Computed values

When the reaction SiCl3* → SiCl2* + Cl* (further dissociation; following Si2Cl6 → SiCl3* + SiCl3*; the grafted Si is bonded to one O of the surface; SiCl3 = trichlorosilyl) on bare (101) face of anatase-phase TiO$_{2}$ (1.16 nm² slab cell) is calculated with r²SCAN+rVV10 (remark: other bonds change too; the initial surface has a lower form), the change in the calculated reaction energy on including ZPE is 0.05 eV.

We ran r²SCAN+rVV10 on the etch step *WOF2 + *F → WOF3(g) (the W is an adatom, and takes F from the terrace) on W(110) with 0.9 F/nm² on the terrace (lateral cell area of 1.13 nm²) (remark: the open-shell product is less sure) and found that its ΔE$_{ZPE}$ for the reaction to the separated products is -0.02 eV.

We ran r²SCAN+rVV10 on the reaction GeH3(g) + H* → GeH4(g) (abstraction by a radical) at a surface Ge atom on H-terminated Ge(110) (1.36 nm² slab cell) and found that its zero-point correction to ΔE$_{rxn}$, from the separated reactants to the separated products is 0.06 eV.

When the etch step (*Si)SiI3 + I2(g) → *SiI + SiI4(g) (I2 breaking the last Si-Si back bond; once the site has reacted with 2 HI) on hydrogen-passivated Si(100)-2×1 surface with one hydrogen atom on each dimer atom (periodic slab with a lateral area of 1.18 nm²) is calculated with r²SCAN+rVV10 (remark: may include the relief of strain in an etched pit), the change in zero-point energy from isolated reactants to isolated products is 0.01 eV.